Calculated properties

Na2Ca2Eu [P-3m1]; DFT-r2SCAN (remark: the magnetic order is undecided); magnetic moment: 1.64 μ_B/atom
CH3|Si3|F at +1% strain with 18×10¹² holes per cm²; LDA (rigid bands); Stark shift of the band gap: -48 meV; gate voltage: -0.807 V; SiO₂-equivalent thickness of the total gate capacitance: 1.69 nm